An ordered monolayer of the thiol C12H23F3S (R-SH → RS* + ½ H2, R = 12,12,12-trifluorododecyl) on adsorbate-free W(110) surface (4.04 molecules per nm², 2 per cell) was studied in BEEF-vdW on rev-vdW-DF2 geometries (remark: this kind of calculation missed its lab check; such changes were mostly too negative), where its coating-induced work function change equals -0.87 eV. Within rev-vdW-DF2, the reaction NiCp2* + H* → Ni(Cp)* + CpH* on Ni/Si-terminated NiSi(111) (remark: this method missed its lab check; the surface itself rearranges; the saddle is only one stage's, and another may be higher; DFT didn't follow the whole path) is found to have an activation barrier with respect to the separately adsorbed reactants of 1.72 eV. Randomly placed P atoms on Co sites in Co [P63/mmc] (3.1 per 100 lattice sites, begun with parallel moments, atoms at rest, averaged over directions) was studied in LDA + Kubo-Greenwood on PBEsol geometries (remark: not checked against measurements), where its single-spin-channel residual resistivity ρ<sub>0</sub> (spin parallel to the initial magnetisation) equals 39 micro-ohm cm and its spin-resolved residual resistivity for spin opposite to the starting magnetization equals 69 micro-ohm cm. The O self-interstitial in cassiterite (SnO<sub>2</sub>) (charge +1, C1 but nearly C2 symmetry, local vibrational mode: the highest of 2, mainly a stretch of O-O) was studied in DFT-r2SCAN (remark: its lab check passed, but had no case like this), where its ν<sub>harm</sub>(¹⁸O) − ν<sub>harm</sub>(¹⁶O) for isotopic substitution of the defect O equals -32.1 cm⁻¹ and its isotopic shift in harmonic frequency on substituting ¹⁸O for ¹⁶O at a site 1.33 Å from the defect's O equals -32.0 cm⁻¹. Within ωB97X-D3(BJ), gaseous Sc(SiH3)Cl2⁺ (doublet, rearranged, cation of: dichloro(silyl)scandium) is found to have a Hirshfeld charge q(Sc) of 0.72 e, a least positive chlorine partial atomic charge (Hirshfeld) of -0.20 e, a max. Hirshfeld charge on one Cl atom of 0.06 e, a Hirshfeld spin population on the Sc atom of 0.91, a lowest spin population on an individual chlorine atom from Hirshfeld analysis of 0.01 and a most positive spin population of an individual chlorine atom from Hirshfeld analysis of 0.03. Within DFT-HSE06, interstitial O near the interface of amorphous HfO2 on amorphous InGaZnO4 (1.8 Å into the amorphous HfO2 from interface 1, bonded to 3 Hf at charge +2, bonded to 1 Ga + 2 Hf + 1 In at charge -2) (remark: one site in one model; its depth differs with its charge) is found to have a M<sub>tot</sub> (spin) for charge state -2 of 0.00 μB, an O–Ga bond length, the shortest bond of the O atom, in charge state -2 of 1.942 angstrom and an IAO charge of the O atom, charge state -2 of -0.82 e. Within rev-vdW-DF2, the reaction CH3CH* → CH3* + CH* on Si-terminated CoSi2(111) (remark: this method missed its lab check) is found to have an activation energy from the adsorbed reactant of 2.07 eV. Within r²SCAN + transition-state theory with r²SCAN vibrations, the Si self-interstitial in PdSi [Pnma, #62] (remark: this method missed its lab check on diffusion in compounds; its lowest form is Si on Pd's site plus Pd interstitial) is found to have a log10(D<sub>defect</sub>,c / cm² s⁻¹) at 300 °C of -8.4. Al substituting for Cu at the asymmetric 37° grain boundary (-4 -3 5)/(-1 0 1) in θ-CuAl2 (lowest arrangement found, 6.94 antisite atoms per nm²) was studied in DFT-PBEsol (remark: not checked against measurements; a lower structure may exist), where its mean segregation energy E<sub>seg</sub> per antisite atom referenced to a substitutional site in bulk CuAl<sub>2</sub> (negative = favorable) equals -0.31 eV. gaseous GaCl2(OiPr) (name: dichloro(isopropoxo)gallium) was studied in binary-encounter-Bethe (BEB) theory on Hartree-Fock orbitals with an ωB97M-V threshold (remark: not checked against measurements), where its peak total electron-impact ionisation cross-section equals 17.4 Å² and its electron energy at which the ionization cross section peaks equals 79 eV. N-site C in InAl<sub>7</sub>N<sub>8</sub> [Cm, #8] (an ordered alloy, on the 2a site with 4 Al neighbours at a mean 1.92 Å) was studied in r²SCAN with HSE06 band edges (remark: such peaks were too low in GaN; this method missed its lab check on levels), where its luminescence band maximum for radiative capture of an electron by the defect with charge 0 equals 2.00 eV. Within DFT-PBEsol, a CuInP<sub>2</sub>S<sub>6</sub> monolayer (CuInP<sub>2</sub>S<sub>6</sub>-type) (at -1% biaxial strain, relaxed from a polar start, dipole pointing up) (remark: not checked against measurements) is found to have a calculated energy band gap of 1.77 eV. Within r²SCAN+rVV10, isolated Sb atom on suspended pristine single-layer h-BN (where it lands, in a periodic sheet of 72 atoms) is found to have an E<sub>HOMO</sub> − E<sub>vac</sub> (atom side) of -5.59 eV and an E<sub>LUMO</sub> vs. vacuum level on the side with the atom of -3.02 eV. Within HSE06-D3(BJ)//r²SCAN+rVV10, (2,4-dimethylpentadienyl)(ethylcyclopentadienyl)ruthenium adsorbed on a full inhibitor layer of butylphosphonic acid (bound by BuPO3H2 + OH* → PC4H10O3* + H2O; 3.4 per nm²), less one molecule per cell, on amorphous SiO<sub>2</sub> surface bearing 4.1 OH groups per nm² (1.45 nm² cell) (remark: not checked against measurements; one patch of a glass that a learned potential made; the slab has a lower form) is found to have a molecular E<sub>ads</sub>, negative for exothermic adsorption of -0.99 eV. a Si dangling bond (backed by two C and one N) near the interface of nitrided SiO2 on 4H-SiC(11-20) (0.6 Å into the 4H-SiC from interface 1, total charge +1, reaction: Si-H + H in a bond of the channel → bare Si + H2) was studied in DFT-HSE06 (remark: one path at one site in one model; the bonds that change differ from those named; this method missed its lab check), where its energy of the initial state relative to the neutral dangling bond alone, H2 in the gas and a hole at the valence edge of 4H-SiC equals -1.37 eV, its energy of the transition state relative to the neutral dangling bond alone, H2 in the gas and a hole at the valence edge of 4H-SiC equals -0.55 eV and its energy of the final state relative to the neutral dangling bond alone, H2 in the gas and a hole at the valence edge of 4H-SiC equals -1.55 eV. B-site Cu in BN [F-43m, #216] (in its lowest form at each charge) was studied in DD-r²SCAN (remark: not checked against measurements), where its defect relaxation volume for q = 0 equals 8.7 Å³, its lowest (most negative or least positive) strain derivative of the formation energy among defect orientations, (001) biaxial tension, q = 0 equals -396 meV/%, its max. slope of formation energy vs. (001) biaxial tensile strain across orientational variants of the defect, charge 0 equals -324 meV/%, its dE_f/dε for uniaxial stress ∥ [110] (ε > 0 in tension, q = 0, min. over orientations) equals -260 meV/% and its strain derivative of the defect formation energy for uniaxial stress along [110] (tensile strain positive), charge state 0, maximum over defect orientations equals -140 meV/%.